Simulation summary

An O atom (in C3H6O; bonded to C, and to Si of the surface) of reacted acetone (turned into C4H9O (with CH3 from the slab, on Si)) on amorphous SiO2 with 2.1 OSiMe3 and 2.1 OH per nm² (coverage 0.69 per nm²) was studied in r2SCAN ΔSCF on r2SCAN+rVV10 geometries (remark: not checked against measurements; one small patch, and a learned potential made the glass; the surface is metastable, as it has a lower form; other products may be lower), where its core-level O 1s binding-energy shift (relative to O bonded to C in gaseous acetone) equals -1.32 eV, its initial-state part of the O 1s shift (relative to O bonded to C in gaseous acetone) equals -0.21 eV and its final-state (screening) part of the O 1s shift (relative to O bonded to C in gaseous acetone) equals -1.11 eV.
An O atom (neighbours Ga at 1.83 Å (which has 4 O), In at 2.06 Å (5 O), In at 2.25 Å (6 O); H at 2.07 Å; 2.07 Å from the defect) at an O vacancy holding one H (charge -1; as H on metal; the missing O was bonded to 2 In and 2 Ga; nearest metals Ga at 1.6 Å, Ga at 1.7 Å, In at 2.5 Å, In at 2.9 Å and In at 3.5 Å) in amorphous multicomponent oxide with In, Ga and Zn cations in a mole ratio of 3:2:1 was studied in LAK ΔSCF on r2SCAN geometries (remark: not checked against measurements; a learned potential made the glass; metals trap two of the electrons, and in HSE06 such forms are almost never as stable as charge +1; includes a lasting rearrangement of the glass; without the cell's charged background, about 0.2 eV higher per unit of positive charge), where its XPS chemical shift ΔE_b of the O 1s level relative to its mean in the defect-free film equals 0.03 eV.
An O atom (neighbours Ga at 1.93 Å (which has 4 O), Ga at 1.96 Å (4 O), Ga at 2.00 Å (5 O); 1.98 Å from the defect) at an O vacancy (charge +2; the missing O was bonded to 3 Ga; nearest metals Ga at 1.8 Å, Ga at 2.0 Å, Ga at 2.3 Å, Ga at 2.5 Å and Ga at 3.2 Å) in amorphous In-Ga oxide (In:Ga = 1:5) was studied in r2SCAN ΔSCF (remark: not checked against measurements; a learned potential made the glass; includes a lasting rearrangement of the glass; without the cell's charged background, about 0.2 eV higher per unit of positive charge), where its XPS chemical shift ΔE_b of the O 1s level relative to its mean in the defect-free film equals 0.39 eV.
Within HSE06 ΔSCF on r2SCAN+rVV10 geometries, a surface O atom (bonded to 2 La, and to Zr of the adsorbate; 0.2 Å below the adsorbate-free surface's top heavy atom; one of 2 alike) beside the adsorbed product of the step O-H* + O-Zr(NEtMe)3* → (O)2Zr(NEtMe)2* + HNEtMe (earlier: Zr(NEtMe)4 binds at O-H and loses NEtMe as HNEtMe) on hydroxylated hexagonal La2O3(0001), with 10.0 OH per nm² (coverage 0.83 per nm²) (remark: its lab check passed, but had no case like this; one of several forms of this termination; the surface is metastable, as it has a lower form; the substrate's O line converged slowly; the product may have lower forms; a little less sure, as it converged slowly) is found to have an O 1s binding energy shift relative to the substrate peak of 0.38 eV.
Within r2SCAN ΔSCF on HSE06 geometries, an O atom (bonded to 2 Si at 1.61 to 1.62 Å with an angle of 130°; 3.0 Å from the defect's centre; 1.8 Å into the amorphous Si2N2O from the interface) at a Si dangling bond (backed by three Si) with added F (charge 0; 0.3 Å into the Si from the interface) in a stack of Si2N2O/Si(001) stack (remark: atoms' shifts narrowly missed their lab check; one small model of the interface) is found to have an O 1s core-level shift relative to the same atom in the defect-free structure of -0.11 eV.
Within PBEsol ΔSCF on r2SCAN geometries, the (La_Zr + P_Si) complex in zirconium silicate in #141 (charge 0, atom: O with 1 P at 1.55 Å and 2 Zr at 2.22 to 2.31 Å, 1.5 Å from the defect) (remark: such values missed their lab check) is found to have a change in oxygen 1s binding energy from its perfect-crystal value of 0.99 eV.
An O atom (neighbours Ga at 1.83 Å (which has 4 O), In at 2.09 Å (6 O), In at 2.27 Å (6 O); 2.55 Å from the defect) at an O vacancy with one H 2.1 Å away (charge -1; as H on metal; the missing O was bonded to 1 In and 3 Zn; the metals nearest to the vacant site are Zn at 1.6 Å, Zn at 1.9 Å, In at 2.0 Å, Zn at 2.7 Å and Zn at 3.3 Å) in amorphous multicomponent oxide with In, Ga and Zn cations in a mole ratio of 3:1:1 was studied in HSE06 ΔSCF on r2SCAN geometries (remark: not checked against measurements; a learned potential made the glass; it may ionize in a larger cell; metals trap two of the electrons, and in HSE06 such forms are almost never as stable as charge +1; without the cell's charged background, about 0.2 eV higher per unit of positive charge), where its XPS chemical shift ΔE_b of the O 1s level relative to its mean in the defect-free film equals -0.29 eV.
An O atom (in C4FeO4; bonded to C; 3.8 Å above the adsorbate-free surface's top heavy atom; one of 2 alike) of the adsorbed product of the step Fe(CO)5 → Fe(CO)4* + CO on hydroxylated α-Al2O3(0001), with 15.3 bridging OH per nm² (coverage 0.73 per nm²) was studied in PBEsol ΔSCF on r2SCAN+rVV10 geometries (remark: not checked against measurements; the product may have lower forms; less sure, as electrons probably drifted into a level that the hole pulls down), where its O 1s CLS relative to gas-phase Fe(CO)5 (O bonded to C, averaged over 5 atoms) equals -2.60 eV.
Within HSE06 ΔSCF, an O atom (bonded to 1 Si at 1.61 Å and 1 Zr at 1.97 Å with an angle of 125°; 5.1 Å from the defect's centre; 2.2 Å into the amorphous SiO2 from the SiO2/Hf0.5Zr0.5O2 interface nearest the channel's lower face) at interstitial H (charge -1; 1.8 Å into the amorphous SiO2 from the SiO2/Hf0.5Zr0.5O2 interface nearest the channel's lower face) in a stack of Hf0.5Zr0.5O2/SiO2 (IL)/Si(001) (remark: atoms' shifts narrowly missed their lab check; one small model of the interface) is found to have an E_B(O 1s) − mean E_B(O 1s, interior of defect-free a-SiO2 on the upper channel face) of -1.86 eV.
An O atom (bonded to 2 O) of intact adsorbed O3 on distorted cubic TaN(100) without adsorbates (0.65 nm⁻² coverage) was studied in r2SCAN ΔSCF on r2SCAN+rVV10 geometries (remark: not checked against measurements; the thin slab distorts; the surface is metastable, as it has a lower form; the slab is probably too thin, so it may be 0.4 eV off; at best metastable, as a reacted form is lower), where its core-level O 1s binding-energy shift (relative to O bonded to 2 O in gaseous O3, after adding the adsorbate-free surface's work function) equals -11.52 eV, its initial-state part of the O 1s shift (relative to O bonded to 2 O in gaseous O3, after adding the adsorbate-free surface's work function) equals -6.15 eV and its final-state (screening) part of the O 1s shift (relative to O bonded to 2 O in gaseous O3, after adding the adsorbate-free surface's work function) equals -5.37 eV.
Within r2SCAN ΔSCF, an O atom (of a hydroxyl; neighbours Ga at 2.18 Å (which has 5 O), In at 2.21 Å (6 O), In at 2.45 Å (4 O); H at 0.971 Å; 0.97 Å from the defect) at interstitial H (charge -1; as a hydroxyl; nearest metals Ga at 2.5 Å, In at 2.7 Å, Ga at 2.9 Å, In at 2.9 Å and Ga at 3.1 Å) in amorphous multicomponent oxide with In, Ga and Zn cations in a mole ratio of 2:3:1 (remark: a learned potential made the glass; metals trap two of the electrons, and in HSE06 such forms are almost never as stable as charge +1; without the cell's charged background, about 0.2 eV higher per unit of positive charge) is found to have a XPS chemical shift ΔE_b of the O 1s level relative to its mean in the defect-free film of 0.75 eV.
An O atom (neighbours Ga at 1.92 Å (which has 5 O), Ga at 1.94 Å (3 O), Zn at 2.02 Å (4 O), Zn at 2.08 Å (5 O); 2.94 Å from the defect) at an O vacancy holding two H (charge 0; as two H on metals; the missing O was bonded to 2 Ga and 2 Zn; nearest metals Ga at 2.2 Å, Ga at 2.4 Å, Zn at 2.5 Å, Zn at 2.6 Å and Ga at 3.6 Å) in amorphous Ga-Zn oxide (Ga:Zn = 2:1) was studied in r2SCAN ΔSCF (remark: not checked against measurements; a learned potential made the glass), where its XPS chemical shift ΔE_b of the O 1s level relative to its mean in the defect-free film equals -0.06 eV.
Within PBEsol ΔSCF on HSE06 geometries, an O atom (bonded to 2 Si at 1.65 Å with an angle of 127°; 2.5 Å from the defect's centre; 1.4 Å into the Si0.5Ge0.5 from the interface) at interstitial H (charge 0; spin moment 1 μB; 0.6 Å into the amorphous SiO2 from the interface) in a stack of SiO2/Si0.5Ge0.5(001) stack with the Si0.5Ge0.5 coherently strained to silicon (remark: atoms' shifts narrowly missed their lab check; one small model of the interface; the alloy is an ordered stand-in; the mean of any spin-split line; includes a wider rearrangement of the stack) is found to have an O 1s core-level shift relative to the same atom in the defect-free structure of 0.27 eV.
Within r2SCAN ΔSCF on HSE06 geometries, an O atom (bonded to 3 Al at 1.79 to 1.96 Å; 4.8 Å from the defect's centre; 4.0 Å into the amorphous Al2O3 from the interface at the C face (000-1) of 4H-SiC) at an O vacancy (charge -2; 1.8 Å into the amorphous Al2O3 from the interface at the C face (000-1) of 4H-SiC) in a stack of 4H-SiC(0001) with an overlayer of Al2O3 (remark: atoms' shifts narrowly missed their lab check; one small model of the interface) is found to have an O 1s core-level shift relative to the same atom in the defect-free structure of -0.53 eV.
The (Si_Hf + Ti_Hf) complex in hafnon (hafnium silicate) (charge 0, atom: O with 2 Si at 1.65 to 1.72 Å and 1 Ti at 2.69 Å, 1.7 Å from the defect) was studied in PBEsol ΔSCF on r2SCAN geometries (remark: such values missed their lab check), where its change in oxygen 1s binding energy from its perfect-crystal value equals 0.35 eV.
An O atom (neighbours Zn at 1.97 Å (which has 4 O), Zn at 2.01 Å (4 O), Zn at 2.02 Å (3 O), Zn at 2.06 Å (5 O); 2.65 Å from the defect) at an O vacancy holding one H (charge -1; as H on metal; the missing O was bonded to 1 In and 3 Zn; nearest metals Zn at 1.8 Å, Zn at 2.0 Å, Zn at 2.2 Å, In at 2.7 Å and Zn at 3.0 Å) in amorphous In-Zn oxide (In:Zn = 1:5) was studied in LAK ΔSCF on r2SCAN geometries (remark: not checked against measurements; a learned potential made the glass; it may ionize in a larger cell; metals trap two of the electrons, and in HSE06 such forms are almost never as stable as charge +1; includes a lasting rearrangement of the glass; without the cell's charged background, about 0.2 eV higher per unit of positive charge), where its XPS chemical shift ΔE_b of the O 1s level relative to its mean in the defect-free film equals 0.07 eV.
Within LAK ΔSCF on r2SCAN geometries, an O atom (neighbours Ga at 1.83 Å (which has 4 O), Ga at 1.89 Å (5 O), Ga at 1.93 Å (3 O); 3.0 Å from the defect) at an O vacancy (charge 0; the missing O was bonded to 3 Ga; nearest metals Ga at 1.5 Å, Ga at 1.6 Å, Ga at 2.3 Å, Ga at 3.4 Å and Ga at 3.4 Å) in a-Ga-Zn-O (cation ratio Ga:Zn = 5:1) (remark: not checked against measurements; a learned potential made the glass) is found to have a XPS chemical shift ΔE_b of the O 1s level relative to its mean in the defect-free film of -0.16 eV.
An O atom (bonded to H and C, and to Mg of the surface; donating an H bond to O) of intact adsorbed hexafluoroacetylacetone (enol) on bare (100) face of MgO (0.71 nm⁻² coverage) was studied in HSE06 ΔSCF on r2SCAN+rVV10 geometries (remark: not checked against measurements; at best metastable, as a reacted form is lower; a bond of the surface opens), where its O 1s CLS relative to the O bonded to H and C in gas-phase hexafluoroacetylacetone (Hhfac) equals -3.55 eV.
An O atom (neighbours In at 2.05 Å (which has 5 O), In at 2.09 Å (5 O), In at 2.19 Å (5 O); 2.44 Å from the defect) at interstitial H (charge -1; as H on metal; nearest metals In at 1.8 Å, In at 1.9 Å, In at 2.9 Å, In at 3.2 Å and In at 3.3 Å) in a-In-Ga-O (cation ratio In:Ga = 3:1) was studied in HSE06 ΔSCF on r2SCAN geometries (remark: not checked against measurements; a learned potential made the glass; usually not the lowest form at this charge; without the cell's charged background, about 0.2 eV higher per unit of positive charge), where its XPS chemical shift ΔE_b of the O 1s level relative to its mean in the defect-free film equals -0.78 eV.
Within HSE06 ΔSCF on r2SCAN geometries, an O atom (neighbours Ga at 1.96 Å (which has 4 O), In at 2.09 Å (5 O), In at 2.17 Å (5 O), Zn at 2.25 Å (5 O); 1.8 Å from the defect) at an O vacancy (charge +2; the missing O was bonded to 2 In and 1 Ga; nearest metals In at 2.0 Å, Ga at 2.1 Å, Ga at 2.5 Å, In at 2.7 Å and Ga at 3.3 Å) in non-crystalline InGaZnO4 formed by cooling at 3 kelvin per picosecond (remark: not checked against measurements; a learned potential made the glass; without the cell's charged background, about 0.2 eV higher per unit of positive charge) is found to have a XPS chemical shift ΔE_b of the O 1s level relative to its mean in the defect-free film of 0.48 eV.
An O atom (in C6H5CoO; bonded to C) of the adsorbed product of the step CoCp(CO)2 → Co(C5H5)(CO)* + CO* on pristine Pd(111) (0.95 nm⁻² coverage) was studied in PBEsol ΔSCF on r2SCAN+rVV10 geometries (remark: not checked against measurements; may be in another magnetic state; the product may have lower forms), where its E_B(O 1s) plus adsorbate-free surface work function, minus E_B of O bonded to C in gaseous CoCp(CO)2 equals -2.51 eV.
Within HSE06 ΔSCF on r2SCAN geometries, an O atom (of a hydroxyl; neighbours Zn at 2.03 Å (which has 5 O), Zn at 2.20 Å (4 O), In at 2.28 Å (5 O); H at 0.968 Å; 0.97 Å from the defect) at interstitial H (charge +1; as a hydroxyl; nearest metals Zn at 2.5 Å, Zn at 2.6 Å, In at 2.8 Å, In at 2.8 Å and In at 3.2 Å) in amorphous multicomponent oxide with In, Ga and Zn cations in a mole ratio of 2:1:2 (remark: a learned potential made the glass; includes a lasting rearrangement of the glass; without the cell's charged background, about 0.2 eV higher per unit of positive charge) is found to have a XPS chemical shift ΔE_b of the O 1s level relative to its mean in the defect-free film of 1.31 eV.
An O atom (of a hydroxyl; neighbours Ga at 1.83 Å (which has 4 O), Zn at 1.98 Å (4 O); H at 1.002 Å; 1.0 Å from the defect) at an O vacancy holding two H (charge +2; as one H on metal and a hydroxyl; the missing O was bonded to 2 Ga and 1 Zn; nearest metals Ga at 1.9 Å, Ga at 1.9 Å, Ga at 2.9 Å, Zn at 3.0 Å and Zn at 3.3 Å) in amorphous Ga-Zn oxide (Ga:Zn = 1:2) was studied in LAK ΔSCF on r2SCAN geometries (remark: a learned potential made the glass; without the cell's charged background, about 0.2 eV higher per unit of positive charge), where its XPS chemical shift ΔE_b of the O 1s level relative to its mean in the defect-free film equals 1.27 eV.
An O atom (bonded to H and C, and to Zn of the surface; donating an H bond to O) of intact adsorbed hexafluoroacetylacetone (enol) on hydroxylated wurtzite ZnO(0001), with 5.6 bridging OH per nm² (coverage 0.92 per nm²) was studied in HSE06 ΔSCF on r2SCAN+rVV10 geometries (remark: not checked against measurements; the slab has an unscreened polarization field; a bond of the surface opens), where its O 1s CLS relative to the O bonded to H and C in gas-phase hexafluoroacetylacetone (Hhfac) equals -4.45 eV.
Within LAK ΔSCF on r2SCAN geometries, an O atom (of a hydroxyl; neighbours In at 2.20 Å (which has 6 O), In at 2.20 Å (7 O), In at 2.48 Å (6 O); H at 0.989 Å; 0.99 Å from the defect) at interstitial H (charge +1; as a hydroxyl; nearest metals In at 2.5 Å, In at 2.6 Å, Ga at 2.6 Å, In at 3.0 Å and In at 3.3 Å) in a-In-Ga-O (cation ratio In:Ga = 2:1) (remark: a learned potential made the glass; without the cell's charged background, about 0.2 eV higher per unit of positive charge) is found to have a XPS chemical shift ΔE_b of the O 1s level relative to its mean in the defect-free film of 1.43 eV.
Within HSE06 ΔSCF on r2SCAN geometries, an O atom (of a hydroxyl; neighbours Zn at 2.01 Å (which has 5 O), Zn at 2.15 Å (5 O), In at 2.19 Å (6 O); H at 0.965 Å; 0.96 Å from the defect) at interstitial H (charge -1; as a hydroxyl; nearest metals Zn at 2.4 Å, In at 2.5 Å, Zn at 2.8 Å, Zn at 2.8 Å and Zn at 2.9 Å) in a-In-Zn-O (cation ratio In:Zn = 2:1) (remark: a learned potential made the glass; it may ionize in a larger cell; metals trap two of the electrons, and in HSE06 such forms are almost never as stable as charge +1; includes a lasting rearrangement of the glass; without the cell's charged background, about 0.2 eV higher per unit of positive charge) is found to have a XPS chemical shift ΔE_b of the O 1s level relative to its mean in the defect-free film of 1.34 eV.
An O atom (of a hydroxyl; neighbours Zn at 2.00 Å (which has 5 O), In at 2.26 Å (6 O), In at 2.33 Å (6 O); H at 0.979 Å; 0.98 Å from the defect) at an O vacancy holding two H (charge +2; as one H on metal and a hydroxyl; the missing O was bonded to 3 In and 1 Ga; nearest metals Ga at 1.8 Å, In at 2.2 Å, In at 2.5 Å, In at 2.8 Å and In at 3.6 Å) in amorphous In-Ga-Zn oxide (In:Ga:Zn = 10:1:1) was studied in r2SCAN ΔSCF (remark: a learned potential made the glass; includes a lasting rearrangement of the glass; without the cell's charged background, about 0.2 eV higher per unit of positive charge), where its XPS chemical shift ΔE_b of the O 1s level relative to its mean in the defect-free film equals 1.50 eV.
Within LAK ΔSCF on r2SCAN geometries, an O atom (of a hydroxyl; neighbours Zn at 1.95 Å (which has 4 O), Zn at 2.03 Å (5 O), In at 2.40 Å (5 O); H at 0.970 Å; 0.97 Å from the defect) at interstitial H (charge -1; as a hydroxyl; nearest metals Zn at 2.5 Å, Zn at 2.5 Å, In at 2.7 Å, Ga at 2.7 Å and Zn at 3.2 Å) in amorphous multicomponent oxide with In, Ga and Zn cations in a mole ratio of 2:1:3 (remark: a learned potential made the glass; it may ionize in a larger cell; metals trap two of the electrons, and in HSE06 such forms are almost never as stable as charge +1; without the cell's charged background, about 0.2 eV higher per unit of positive charge) is found to have a XPS chemical shift ΔE_b of the O 1s level relative to its mean in the defect-free film of 2.04 eV.
Within LAK ΔSCF on r2SCAN geometries, an O atom (neighbours Ga at 1.87 Å (which has 4 O), Ga at 1.89 Å (4 O), Ga at 1.91 Å (3 O); 2.98 Å from the defect) at an O vacancy (charge 0; the missing O was bonded to 1 Ga and 2 Zn; nearest metals Ga at 1.4 Å, Zn at 1.5 Å, Zn at 1.8 Å, Ga at 3.3 Å and Ga at 3.4 Å) in a-Ga-Zn-O (cation ratio Ga:Zn = 1:1) (remark: not checked against measurements; a learned potential made the glass) is found to have a XPS chemical shift ΔE_b of the O 1s level relative to its mean in the defect-free film of 0.48 eV.
An O atom (neighbours Ga at 1.85 Å (which has 4 O), Zn at 1.95 Å (5 O), Zn at 2.08 Å (5 O), Zn at 2.43 Å (4 O); 2.82 Å from the defect) at an O vacancy holding two H (charge 0; as two H on metals; the missing O was bonded to 2 In, 1 Ga and 1 Zn; nearest metals In at 2.0 Å, In at 2.2 Å, Ga at 2.3 Å, Zn at 2.8 Å and Ga at 3.3 Å) in amorphous multicomponent oxide with In, Ga and Zn cations in a mole ratio of 3:1:2 was studied in LAK ΔSCF on r2SCAN geometries (remark: not checked against measurements; a learned potential made the glass; includes a lasting rearrangement of the glass), where its XPS chemical shift ΔE_b of the O 1s level relative to its mean in the defect-free film equals 0.14 eV.
An O atom (bonded to C and Hf) of intact adsorbed Hf(OEt)4 on pristine Ru(0001) (0.63 nm⁻² coverage) was studied in r2SCAN ΔSCF on r2SCAN+rVV10 geometries (remark: not checked against measurements), where its core-level O 1s binding-energy shift (relative to O bonded to C and Hf in gaseous Hf(OEt)4, a mean over 4 such atoms, after adding the adsorbate-free surface's work function) equals -0.43 eV, its initial-state part of the O 1s shift (relative to O bonded to C and Hf in gaseous Hf(OEt)4, a mean over 4 such atoms, after adding the adsorbate-free surface's work function) equals 1.39 eV and its final-state (screening) part of the O 1s shift (relative to O bonded to C and Hf in gaseous Hf(OEt)4, a mean over 4 such atoms, after adding the adsorbate-free surface's work function) equals -1.82 eV.
An O atom (bonded to O) of intact adsorbed O3 on fluorinated monoclinic HfO2(-111) surface (18.3 F/nm²) (0.76 nm⁻² coverage) was studied in PBEsol ΔSCF on r2SCAN+rVV10 geometries (remark: not checked against measurements; the surface is metastable, as it has a lower form; less sure, as electrons probably drifted into a level that the hole pulls down), where its O 1s core-level shift with respect to O bound to another O in gaseous O3 equals -1.53 eV.